trigonal Mg2O4Si (No. 164) by HSE06 => calculated band-gap energy 6.67 eV [observed: Mg2O4Si (forsterite, Pnma): band gap 8.4 eV (single crystal)]
MoWS6 (C2/m) by SCAN+rVV10 => average DOS within approximately ±0.4 eV of the Fermi level 0.557 states/eV per atom
In3GaP2Sb2 (Cm) by r2SCAN+rVV10 (remark: doubtful: it includes the strain energy of another functional's geometry) => formation enthalpy -0.23 eV/atom
rutile SnO2 (P42/mnm) by PBEsol on HSE06 bands + spin-orbit coupling => one-third of the trace of the electron mobility tensor at 300 K 376.7 cm2/V·s, μe in the basal plane at 300 K 324.2 cm2/V·s, electron mobility μe in the c direction at 300 K 481.6 cm2/V·s [observed: electron mobility 260 cm²/(V s) (single crystal, undoped), electron mobility 260 cm²/(V s), electron mobility 240 cm²/(V s) (rutile, highest reported, undoped)]